Calculated properties

crystal  space group  system  functional  remark  result
monoclinic ZrO$_{2}$  P2$_{1}$/c  complex of Ga at the Zr position and Sc at the Zr position, charge -1, spin 1/2, about C1 symmetry, nucleus: Zr with 7 O at 2.05 to 2.27 Å, 3.68 Å from the atom with the most spin  hybrid DFT (HSE06)  this charge is never the stable one; the isotropic part lacks core polarization  b(⁹¹Zr) (axial hf coupling, A∥ = a + 2b) -0.12 MHz
conversion of H$_{2}$O$_{2}$ and Ge(OH)(SiH$_{3}$)$_{3}$ to H$_{2}$O and Ge(OOH)(SiH$_{3}$)$_{3}$ in an aqueous medium  -  1 molar in pure water, molecules treated as undissociated, explicit solvent omitted  ωB97M-V/SMD//B3LYP-D4  checked against only a few measurements  G(products) − G(reactants) at 25 °C 3.7 kJ mol⁻¹; reaction energy (electronic, no ZPE or thermal corrections) -8.1 kJ mol⁻¹
wurtzite GaN  P6$_{3}$mc  Si at the N position, zero net charge, N↑ − N↓ = 1  DFT (PBEsol)  from a small supercell, whose images affect the defect strongly  distance between Si and its nearest Ga neighbour 2.21 Å; bond-stretching force constant k between Si and its nearest Ga neighbor 13.3 eV/Å²; d(Si–Ga) for the 2nd closest Ga atom 2.21 Å; radial Si–Ga force constant k$_{r}$ (2nd closest neighbouring Ga atom) 12.1 eV/Å²; separation between silicon and its 3rd closest neighbouring gallium atom 2.22 Å; Si–Ga stretching force constant for the 3rd nearest Ga atom 11.2 eV/Å²
a-In–Ga–Zn–O with cation ratio In:Ga:Zn = 5:1:3  -  In atom (with a share of the trapped electrons; neighbours O at 2.17, 2.20, 2.34, 2.41 and 2.56 Å; nearest metal In at 3.03 Å; 1.94 Å from the defect) at an O vacancy (charge 0; the missing O was bonded to 2 In, 1 Ga and 1 Zn; nearest metals In at 1.7 Å, In at 1.9 Å, Zn at 2.6 Å, Ga at 3.2 Å and Ga at 3.3 Å)  DFT (r2SCAN)  not checked against measurements; a learned potential made the glass; with the core hole its sign may differ  In 1s BE shift (initial state only) vs. mean In BE of the defect-free film 0.50 eV; In 1s binding energy shift without final-state effects, relative to the same atom in the absence of the defect 0.05 eV
W  Pm-3n  Ge migration by the vacancy mechanism, on W's site, paired with a vacancy of W  DFT (r2SCAN)  -  Q$_{B}$(Ge, TS) from Bader charge analysis -0.52 e; local magnetic moment on Ge in the transition state 0 μB; saddle-point relaxation volume -7.7 Å^3; shortest Ge-W interatomic distance at the saddle point 2.52 Å
ZnInGaO4  R3m  B on O's site, ordered model, (3 Ga + 1 Zn)-coordinated O site, charge +3, B relaxed off the site, like an interstitial beside a vacancy, no free-carrier scattering, averaged over directions  r2SCAN + T-matrix and Boltzmann transport  this method missed its lab check on dopants that give free carriers; the defect's scattering is probably a little low; the real, disordered material conducts heat much less well; its structure depends on the supercell's size  critical defect density n$_{c}$ for a 10% loss of lattice thermal conductivity (LTC) at 300 K 9.4e+18 cm^-3; critical defect density n$_{c}$ for a 50% loss of lattice thermal conductivity (LTC) at 300 K 1.6e+20 cm^-3
Al(CH3)2Cl adsorbed on Al/Co-terminated CoAl(110) precovered with 6.6 CH3 per nm²  -  0.91 nm² cell  rev-vdW-DF2  this method missed its lab check on clean surfaces; the layer rearranges into a higher form than its reference, and a lower one may exist; an adsorbed state may be short-lived  energy of adsorption (negative = exothermic) -0.56 eV
10-cation-layer α-Ga$_{2}$O$_{3}$(10$\bar{1}$0) slab (corundum, R$\bar{3}$c) in vacuum  -  H$_{2}$O adsorbed on both surfaces at 7 per 67 Å² each, indexed to lattice parameters 5.0, 5.0 and 13.4 Å  r2SCAN on r2SCAN+rVV10 geometries  not checked against measurements  energy of formation from bulk β (C2/m) and free H$_{2}$O at 0 K -72.9 meV per cation; parent-crystal energy versus bulk β (C2/m) phase 28.6 meV per cation
Si(001)-2×1 surface without adsorbates  -  band of the scissor of BH2 bonded to Si and Sn (one mode per cell) at the reacting site after the step BH3(g) → BH2* + H* (at the two atoms of one dimer (bare Si and bare Sn)), in-plane cell area of 2.4 nm²  rev-vdW-DF2  the product may have lower forms  harmonic vibrational frequency 1035 1/cm
thermal ALD of NiSi on Ni/Si-terminated NiSi(010) (axes b < a < c) from NiCl2, then SiH3CH3  -  doses: 10 Pa for 2 s then 100 Pa for 10 s, with 5 s purges  a mean-field microkinetic model on RPBE//rev-vdW-DF2 (worse than guessing on published processes)  this model missed its lab check; growth may be false or begin too cold, as the functionals may put it too far downhill; growth from the precursor alone may be false; some by-products' volatility is assumed; saturation is unsure, as dense layers rebuild the surface; self-limited growth, off the film's composition  net GPC (Ni, 100 °C) 2.6 atoms/nm²; net GPC (Si, 100 °C) 0.00 atoms/nm²
gaseous Y(NH2)(NMe2)2  -  name: amidobis(dimethylamido)yttrium  binary-encounter-Bethe (BEB) theory on Hartree-Fock orbitals with an ωB97M-V threshold  not checked against measurements  Maxwellian-averaged ionization rate coefficient at an electron temperature of 2 eV 1e-15 m³/s; Maxwellian-averaged ionization rate coefficient at an electron temperature of 3 eV 6.4e-15 m³/s; Maxwellian-averaged ionization rate coefficient at an electron temperature of 5 eV 3.5e-14 m³/s; Maxwellian-averaged ionization rate coefficient at an electron temperature of 10 eV 1.7e-13 m³/s
amorphous In-Ga-O with In:Ga = 1:1  -  O atom (bonded to 3 In and 1 Ga at 1.86 to 2.43 Å), undefected host, quenched structure no. 7  r2SCAN with semicore states  such values missed their lab check; a learned potential made the glass; the sign means little, as η is near 1  NQCC C_Q for ¹⁷O -2.62 MHz
OH-terminated amorphous HfO$_{2}$ (6.7 OH nm⁻²)  -  F atom (bonded to C) of intact adsorbed CH2F2, coverage 0.84 × 10¹⁴ cm⁻²  PBEsol ΔSCF on r2SCAN+rVV10 geometries  not checked against measurements; one small patch, and a learned potential made the glass  F 1s core-level shift (CLS) from the line of F bound to C in gas-phase CH$_{2}$F$_{2}$ -1.24 eV
a Si dangling bond (backed by two Si and one O) with added H near the interface of Al-doped HfO2/SiO2 on Si(001)  -  0.6 Å into the Si from interface 1, the upper (001) face of Si against SiO2  DFT (r2SCAN)  one site in one model; a lower structure may be missing; the same calculation in HSE06 missed its lab check  E$_{bind}$ (E$_{F}$ at Si VBM, relative to interstitial H at 6.5 Å depth in Si, positive = bound) 2.26 eV; energy required to move the bound H to an interstitial site 6.5 Å into the Si when the Fermi level lies at mid-gap of Si 2.72 eV; binding energy relative to interstitial H at a depth of 6.5 Å in the Si (positive if bound) with the Fermi level at the Si conduction band minimum 2.69 eV
bixbyite-phase In$_{2}$O$_{3}$(111) after hydroxylation, with 3.4 OH/nm² in bridging positions  -  Hf atom (in C12H33HfN4; bonded to 4 N, and to O of the surface) of reacted Hf(NEtMe)4 (turned into C12H33HfN4 (with H from the slab, on O)), coverage 0.56 × 10¹⁴ cm⁻²  r2SCAN ΔSCF on r2SCAN+rVV10 geometries  not checked against measurements; other products may be lower; less sure for a transition metal in a compound  Hf 4f7/2 binding energy shift relative to Hf bonded to 4 N in gas-phase Hf(NEtMe)4 0.25 eV; initial-state contribution to the Hf 4f7/2 core-level shift relative to Hf bonded to 4 N in gaseous Hf(NEtMe)4 1.11 eV; core-hole screening contribution to the Hf 4f7/2 BE shift, referenced to Hf bonded to 4 N in gaseous tetrakis(ethylmethylamino)hafnium -0.86 eV
InN  P63mc  wurtzite structure, in tension along [0001], other stresses relaxed  DFT (r2SCAN)  -  true tensile stress σ at ε = 15% 24.8 GPa; true tensile stress σ at ε = 16.3% 25.0 GPa; true tensile stress σ at ε = 16.9% 25.0 GPa; true tensile stress σ at ε = 17.5% 24.7 GPa; true tensile stress σ at ε = 18.1% 24.4 GPa; true tensile stress σ at ε = 18.8% 23.8 GPa
SiH$_{2}$I$_{2}$* → SiH$_{2}$I* + I* on CoSi(100) (Co/Si-terminated) with 0.6 nm⁻² of preadsorbed 1,4-diisopropyl-1,4-diazabutadiene  -  1.56 nm² cell, iPr-dad: 1,4-diisopropyl-1,4-diazabutadiene  rev-vdW-DF2  this method missed its lab check on clean surfaces' barriers; the clean surface's value is doubtful; the clean surface's cell may differ in width  transition-state energy relative to that on the clean surface, both referenced to the gas phase -0.09 eV
glassy MgSiO$_{3}$  -  reaction Si-O + HBr → Si-Br + H-O of one molecule with one Si-O bond, at one 1.66 Å bond picked for a low transition state and for a low product, with the attacked Si bonded to 4 O, and the leaving O to 1 Si and 2 Mg at angles of 93° and 115° to the bond, in the product  r2SCAN+rVV10  a learned potential made the glass; other bonds change too; the molecule splits at another bond first; the attacked bond doesn't fully break  attacked-Si Bader charge 3.11 e; Bader charge on the leaving O atom -1.47 e; net Bader charge on the reacting molecule's Br -0.75 e; Bader charge on the transferred H atom 0.66 e
3C-SiC  F-43m  Cu on Si's site, net spin 3 μB at charge 0 and 2 μB at charge -1  hybrid DFT (HSE06)  the spin is unsure; the carrier changes its orbital on the way; such barriers missed their lab check, and real ones can be far lower  Marcus barrier for conduction-band electron capture by the 0 charge state 0.34 eV; Marcus activation energy for hole capture by the defect in charge state -1 1.14 eV
adsorbate-free Co(0001)  -  C atom (bonded to 2 H and 2 C; one of 2 alike) of intact adsorbed BuOH, coverage 1.19 × 10¹⁴ cm⁻²  r2SCAN on r2SCAN+rVV10 geometries  -  Bader charge on C in the ground state 0.01 e
the reaction Ru(CH2CHCHCH2)(PhEt)* + O* → Ru(CH2CHCHCH2)* + cyclo[C(CH2CH3)(O)CHCHCHCHCH]* on Ru(0001) precovered with 7.5 O per nm²  -  1.59 nm² cell, PhEt: ethylbenzene  harmonic transition-state theory on RPBE//rev-vdW-DF2  an adsorbate's ring lies on the surface, and has nearly left its metal; an adsorbed state may be short-lived; the barrier may be far too high, as the path may not begin at the reactant's lowest pose; the barrier may be too low, as DFT didn't follow the whole path; DFT didn't follow the whole path; may be too fast, as any rise to the separated fragments isn't counted  log₁₀(k$_{1}$/s⁻¹), forward step, per site with θ = 1 for each adsorbed reactant, T = 200 °C -5.9; log₁₀(k$_{1}$/s⁻¹), forward step, per site with θ = 1 for each adsorbed reactant, T = 300 °C -2.6; log₁₀(k$_{1}$/s⁻¹), forward step, per site with θ = 1 for each adsorbed reactant, T = 400 °C -0.3
the gas-phase protolysis Si(OCH3)4 + CH3SH → Si(OCH3)3(SCH3) + CH3OH  -  -  transition-state theory with Eckart tunneling on PW6B95-D3(BJ)//ωB97X-D3(BJ)  the same calculation in ωB97M-V missed its lab check on rates  log10 of the high-pressure-limit rate constant (cm³ molecule⁻¹ s⁻¹) at 100 °C -33.2; log10 of the high-pressure-limit rate constant (cm³ molecule⁻¹ s⁻¹) at 200 °C -29.4; log10 of the high-pressure-limit rate constant (cm³ molecule⁻¹ s⁻¹) at 300 °C -26.8; log10 of the high-pressure-limit rate constant (cm³ molecule⁻¹ s⁻¹) at 400 °C -25.0
single W atom adsorbed on V(110)  -  -  transition-state theory on PBEsol  the same calculation in r2SCAN+rVV10 missed its lab check on barriers  single-path hopping rate in the most favourable direction at 25 °C 3.4e+06 s⁻¹; single-path hopping rate in the most favourable direction at 100 °C 4.7e+07 s⁻¹; single-path hopping rate in the most favourable direction at 250 °C 9.3e+08 s⁻¹; single-path hopping rate in the most favourable direction at 400 °C 4.9e+09 s⁻¹
orthorhombic TiSi$_{2}$  Cmcm  Co$_{i}$ diffusion, axes a < c < b  optB86b-vdW on r2SCAN geometries  not checked against measurements  E$_{m}$ along [100] 3.47 eV; upper-bound migration barrier for diffusion in the (010) plane 3.80 eV; upper bound on the barrier to 3D long-range migration, E$_{m}$ 3.80 eV; formation energy of the highest transition state for Co migration, referenced to bulk Co 3.12 eV
HfZrO4  Pc  Ga on Hf's site next to Si on Hf's site, polar orthorhombic phase, Hf and Zr in alternate (001) planes, charge 0, spin 1/2, about C1 symmetry, nucleus: O with 1 Si at 1.74 Å and 1 Zr at 2.39 Å, with the most spin  r2SCAN on HSE06 geometries  a lower, rearranged state exists  nuclear quadrupole coupling constant of ¹⁷O -10.1 MHz; spin density integrated over the atom's Voronoi cell 0.672 electrons
cubic GaAs  -  Zr at the Ga position, uncharged, spin moment 1 μ$_{B}$ per defect, 1e20 defects per cm³, 300 K, single-mode relaxation time approximation  r2SCAN + T-matrix and Boltzmann transport  this method missed its lab check; leaves out scattering by the defect's spin or reorientation  frequency below which phonons contribute 50% of κ$_{L}$ 2.8 THz; mean free path below which phonons carry 50% of the heat 62 nm
gaseous RhH(acac)(SH)(CO)  -  acac: acetylacetonate  ωB97X-D3(BJ)  -  net dipole moment 4.75 D
sapphire (Al$_{2}$O$_{3}$)  -  complex of Mg at the Al position and Mg at the Al position, charge -1, spin 1/2, about C1 symmetry, nucleus: Al with 6 O at 1.83 to 2.01 Å, 1.83 Å from the atom with the most spin  r2SCAN on HSE06 geometries  the isotropic part lacks core polarization  ²⁷Al isotropic hyperfine coupling constant -22.3 MHz; ²⁷Al anisotropic hyperfine constant b (A∥ = a + 2b) 0.77 MHz
an intermediate of the gas-phase ligand exchange InF3 + SnCl4 → InClF2 + SnCl3F  -  singlet, with both the old and the new bonds  ωB97X-D3(BJ)  -  In–F distance (bond broken in the reaction) 2.06 Å; MBO(In–F) for the bond broken during the reaction 0.43; Sn–Cl distance (bond broken in the reaction) 2.48 Å; MBO(Sn–Cl) for the bond broken during the reaction 0.64; In–Cl distance (bond formed in the reaction) 2.46 Å; Mayer bond order for the indium–chlorine bond established in the course of the reaction 0.52
α-cristobalite SiO2(101) with 4.9 single silanols per nm²  -  reaction O-SiH(NMe2)2* + OH → O-SiH(NMe2)(NMeCH2)* + H2O (hydrogen abstraction by a radical; following O-H* + SiH(NMe2)3 → O-SiH(NMe2)2* + HNMe2; the grafted Si is bonded to one O of the surface), 1.63 nm² cell  HSE06-D3(BJ)//r2SCAN+rVV10 with a ωB97M-V cluster correction  not checked against measurements  E(separated products) − E(separated reactants) -1.10 eV; energy of the adsorbed products relative to the separated reactants, prior to desorption -1.80 eV; ΔE for desorption of the volatile product 0.70 eV
elementary step Si$_{3}$H$_{8}$* → SiH$_{3}$SiH$_{2}$SiH$_{2}$* + H* on CoSi$_{2}$(111) (Si termination) with CO pre-adsorbed at 3.6 per nm²  -  in-plane cell area 1.12 nm²  harmonic transition-state theory on r2SCAN+rVV10//rev-vdW-DF2  the same calculation in rev-vdW-DF2 missed its lab check on clean surfaces' barriers  log10(k$_{f}$/s⁻¹) at 200 °C 6.9; log10(k$_{f}$/s⁻¹) at 300 °C 7.8; log10(k$_{f}$/s⁻¹) at 400 °C 8.4; log10 of the backward rate constant in site⁻¹ s⁻¹ at 300 °C and unit coverages 1.4; log10 γ (reaction probability per gas-phase collision with the surface, no blocking by the layer, 300 °C) -5.1
product complex of the gas-phase protolysis Cu(hfac)(cod) + HCl → Cu(cod)Cl + Hhfac  -  singlet; Hhfac: hexafluoroacetylacetone (enol), cod: 1,5-cyclooctadiene, hfac: hexafluoroacetylacetonate  PW6B95-D3(BJ)//ωB97X-D3(BJ)  not checked against measurements  enthalpy change from the free reactants at 298 K -26.0 kJ mol⁻¹